Formula	Space group	System	Method	Remark	Result
amorphous solid Ir20Al80	-	liquid-quenched	PBEsol	a learned potential made the glass	mass per unit volume 6.17 g cm⁻³
solid Ru(C12H12) (C12H12 has SMILES c1c[cH-]c(CCc2ccc[cH-]2)c1)	-	molecular crystal, space group Pbca, 8 formula units per primitive cell, hypothetical packing copied from the Fe analogue	rev-vdW-DF2	-	crystal density 1.865 g cm⁻³; smallest unit cell dimension 7.594 Å; second-shortest cell length 12.322 Å; largest lattice constant 19.588 Å
Ti-doped tetragonal HfO2 (P42/nmc) with 6.25% of the cation sites substituted	-	film constrained in plane to the (111) net of the polar phase, biaxially strained by 0%, own lowest-energy orientation, alloy modeled by one Hf30Ti2O64 SQS	r2SCAN+rVV10	the tetragonal cell is distorted, and is tetragonal only on average	calculated density 10.141 g cm⁻³; effective polar phonon wavenumber 90 1/cm
polar orthorhombic (Pca21) ZrO2 with Sr on 3.12% of the cation sites and compensating vacancies on 1.56% of the O sites	-	(111) film at 0% biaxial strain, one quasi-random Zr31SrO63 cell	r2SCAN+rVV10	-	calculated density 5.962 g cm⁻³; effective polar phonon wavenumber 301 1/cm
wurtzite AlN with Mg on 12.5% of the cation sites and compensating vacancies on 4.17% of the N sites	-	stress-free, one quasi-random Al42Mg6N46 cell	r2SCAN+rVV10	-	calculated density 3.102 g cm⁻³; effective polar phonon frequency (⊥ c) 643 1/cm; effective polar phonon frequency (∥ c) 580 1/cm
ZrO2 (polar orthorhombic, No. 29) doped with La and Nb on 6.25% and 6.25% of the cation sites respectively	-	(001)-oriented film at 0% biaxial strain, single Zr28La2Nb2O64 special quasirandom structure	r2SCAN+rVV10	-	calculated density 6.077 g cm⁻³; effective polar phonon wavenumber 287 1/cm
m-Hf0.25Zr0.75O2 (P21/c)	-	σ = 0, single SQS configuration, Zr24Hf8O64	r2SCAN+rVV10	-	calculated density 6.915 g cm⁻³; effective polar phonon wavenumber 349 1/cm
zirconium trialuminide	I4/mmm	chemical (antisite) disorder, D0_23 structure, long-range order parameter S = 0.00 (1 = ordered, 0 = random)	PBEsol	the lattice partly rebuilt itself on relaxing; a cell changed shape, which a film might not allow	theoretical density 4.00 g cm⁻³; (V − V_perfect)/V_perfect at equal number of lattice sites (uncertainty ≥ 0.5 pp) 4.8 %
Al3Sc	Pm-3m	randomly placed interstitial N atoms, 12.0 per 100 lattice sites	PBEsol	-	theoretical density 3.16 g cm⁻³; (V − V_perfect)/V_perfect at equal number of lattice sites (uncertainty ≥ 0.5 pp) 3.0 %
solid Li8(OtBu)8	-	molecular crystal, SG I-4, 1 f.u./primitive cell	rev-vdW-DF2	the crystal's structure is less sure, from a coarse mesh	crystal density 1.036 g cm⁻³; lattice constant a 12.798 Å; lattice constant c 12.531 Å; lowest zone-center optical phonon frequency 39 1/cm
wurtzite GaN with Nd on 25% of the cation sites	-	stress-free, one quasi-random Ga36Nd12N48 cell	r2SCAN+rVV10	-	calculated density 6.469 g cm⁻³; effective polar phonon frequency (⊥ c) 461 1/cm; effective polar phonon frequency (∥ c) 412 1/cm
polar orthorhombic ZrO2 with Ti substituting for 9.38% of the cations	-	σ = 0, single SQS configuration, Zr29Ti3O64	r2SCAN+rVV10	-	calculated density 5.889 g cm⁻³; effective polar phonon wavenumber 287 1/cm
m-HfO2 (P21/c)	-	coherent with the (011) plane of the polar phase at +2% biaxial strain, in its own most stable orientation	r2SCAN+rVV10	-	calculated density 10.710 g cm⁻³; effective polar phonon wavenumber 333 1/cm
Gd-doped, O-deficient tetragonal Hf0.5Zr0.5O2 (P42/nmc) with Gd on 6.25% of cation sites and compensating vacancies on 1.56% of O sites	-	film constrained in plane to the (001) net of the polar phase, biaxially strained by 0%, own lowest-energy orientation, alloy modeled by one Hf15Zr15Gd2O63 SQS	r2SCAN+rVV10	the tetragonal cell is distorted, and is tetragonal only on average	calculated density 8.206 g cm⁻³; effective polar phonon wavenumber 223 1/cm
ZrO2 with the monoclinic P21/c structure and 12.5% cationic substitution by Ti	-	film constrained in plane to the (111) net of the polar phase, biaxially strained by -2%, own lowest-energy orientation, alloy modeled by one Zr28Ti4O64 SQS	r2SCAN+rVV10	the monoclinic phase is strongly distorted	calculated density 5.710 g cm⁻³; effective polar phonon wavenumber 296 1/cm
Al-doped, O-deficient tetragonal HfO2 (P42/nmc) with Al on 6.25% of cation sites and compensating vacancies on 1.56% of O sites	-	film constrained in plane to the (001) net of the polar phase, biaxially strained by -2%, own lowest-energy orientation, alloy modeled by one Hf30Al2O63 SQS	r2SCAN+rVV10	the tetragonal cell is distorted, and is tetragonal only on average	calculated density 10.229 g cm⁻³; effective polar phonon wavenumber 272 1/cm
tetragonal P42/nmc ZrO2 co-doped with Sc on 3.12% of cation sites and F on 1.56% of anion sites	-	σ = 0, single SQS configuration, Zr31ScO63F	r2SCAN+rVV10	-	calculated density 6.027 g cm⁻³; effective polar phonon wavenumber 205 1/cm
Y,Sc-codoped polar orthorhombic (Pca2_1) Hf0.5Zr0.5O2 with Y on 6.25% and Sc on 6.25% of the cation sites and compensating vacancies on 3.12% of the O sites	-	σ = 0, single SQS configuration, Hf14Zr14Y2Sc2O62	r2SCAN+rVV10	the polar phase is strongly distorted	calculated density 7.756 g cm⁻³; effective polar phonon wavenumber 227 1/cm
CoSi2	Fm-3m	randomly placed interstitial O atoms, 5.8 per 100 lattice sites	PBEsol	not fully relaxed	theoretical density 4.99 g cm⁻³; (V − V_perfect)/V_perfect at equal number of lattice sites (uncertainty ≥ 0.5 pp) 4.6 %
wz-AlN:Ca,Ti with 8.33% Ca and 8.33% Ti as percentages of all cation sites	-	(0001)-oriented film at +3% biaxial strain, single Al40Ca4Ti4N48 special quasirandom structure	r2SCAN+rVV10	-	calculated density 3.204 g cm⁻³; effective polar phonon frequency (⊥ c) 580 1/cm; effective polar phonon frequency (∥ c) 513 1/cm
amorphous solid Co80Si20	-	melt-quenched, begun with parallel moments	PBEsol	a learned potential made the glass	mass per unit volume 8.26 g cm⁻³
Hf0.5Zr0.5O2 with the monoclinic P21/c structure and 6.25% cationic substitution by Si	-	film constrained in plane to the (111) net of the polar phase, biaxially strained by -3%, own lowest-energy orientation, alloy modeled by one Hf15Zr15Si2O64 SQS	r2SCAN+rVV10	the monoclinic phase is strongly distorted	calculated density 7.849 g cm⁻³; effective polar phonon wavenumber 317 1/cm
scandium-doped wurtzite AlN (33.3% of cation sites)	-	(0001)-oriented film at +3% biaxial strain, single Al32Sc16N48 special quasirandom structure	r2SCAN+rVV10	-	calculated density 3.346 g cm⁻³; effective polar phonon frequency (⊥ c) 586 1/cm; effective polar phonon frequency (∥ c) 429 1/cm
pentatitanium trisilicide	P6_3/mcm	randomly distributed Si_Ti substitutional defects, c = 6.2/100 per lattice site, or 10% relative to Ti sites only	PBEsol	-	theoretical density 4.38 g cm⁻³; (V − V_perfect)/V_perfect at equal number of lattice sites (uncertainty ≥ 0.5 pp) -1.3 %
tetragonal (P42/nmc) Hf0.5Zr0.5O2 with Cr on 18.8% of the cation sites and compensating vacancies on 4.69% of the O sites	-	stress-free, one quasi-random Hf13Zr13Cr6O61 cell	r2SCAN+rVV10	the tetragonal cell is distorted, and is tetragonal only on average	calculated density 7.573 g cm⁻³; effective polar phonon wavenumber 275 1/cm
Ce-doped tetragonal Hf0.5Zr0.5O2 (P42/nmc) with 12.5% of the cation sites substituted	-	film constrained in plane to the (111) net of the polar phase, biaxially strained by +2%, own lowest-energy orientation, alloy modeled by one Hf14Zr14Ce4O64 SQS	r2SCAN+rVV10	the tetragonal cell is distorted, and is tetragonal only on average	calculated density 7.998 g cm⁻³; effective polar phonon wavenumber 249 1/cm
wz-AlN:Mg,Ti with 4.17% Mg and 4.17% Ti as percentages of all cation sites	-	σ = 0, single SQS configuration, Al44Mg2Ti2N48	r2SCAN+rVV10	-	calculated density 3.294 g cm⁻³; effective polar phonon frequency (⊥ c) 666 1/cm; effective polar phonon frequency (∥ c) 603 1/cm
polar orthorhombic Hf0.5Zr0.5O2 (space group 29) with cation-site In at 12.5% and compensating O vacancies on 3.12% of the O sublattice	-	σ = 0, single SQS configuration, Hf14Zr14In4O62	r2SCAN+rVV10	-	calculated density 8.030 g cm⁻³; effective polar phonon wavenumber 270 1/cm
amorphous HfSiO4	-	-	r2SCAN+rVV10	a learned potential made the glass	ρ_m 5.52 g cm⁻³
magnesium-doped wurtzite BeO (41.7% of cation sites)	-	σ = 0, single SQS configuration, Be28Mg20O48	r2SCAN+rVV10	-	calculated density 2.986 g cm⁻³; effective polar phonon frequency (⊥ c) 496 1/cm; effective polar phonon frequency (∥ c) 478 1/cm
Ru2Al3	I4/mmm	Al lattice sites left vacant at random, c = 12.0/100 per lattice site, or 20% relative to Al sites only	PBEsol	the lattice partly rebuilt itself on relaxing; a cell changed shape, which a film might not allow; not fully relaxed	theoretical density 7.13 g cm⁻³; (V − V_perfect)/V_perfect at equal number of lattice sites (uncertainty ≥ 0.5 pp) -7.8 %
solid Ti(C8H11)Br3 (C8H11 has SMILES Cc1cc[c-](C)c1C)	-	molecular crystal, space group P-1, 2 formula units per primitive cell	rev-vdW-DF2	-	crystal density 2.258 g cm⁻³; lowest zone-center optical phonon frequency 28 1/cm